Computed values

| Formula | Case | Theory | Remark | Log10 of the rate constant of crossing the barrier in s⁻¹ (from the adsorbed state, 300 °C) | Log10 of the rate constant of crossing the barrier in s⁻¹ (from the adsorbed state, 400 °C) |
|---|---|---|---|---|---|
| α-cristobalite SiO₂(101) surface with 4.9 single silanol groups/nm² | reaction O-Zr(C5H5)(OH)2* + H2O → O-Zr(OH)3* + CpH (co-reactant's ligand exchange; following O-H* + ZrCp(NMe2)3 → O-Zr(C5H5)(NMe2)2* + HNMe2 and then O-Zr(C5H5)(NMe2)2* + H2O → O-Zr(C5H5)(NMe2)(OH)* + HNMe2 and then O-Zr(C5H5)(NMe2)(OH)* + H2O → O-Zr(C5H5)(OH)2* + HNMe2; the grafted Zr is bonded to one O of the surface), A_cell = 1.63 nm² | transition-state theory on rev-vdW-DF2//r2SCAN+rVV10 | r2SCAN+rVV10 missed its lab check on barriers; a higher saddle may lie on the way; a lower path may exist | 5.8 | 6.9 |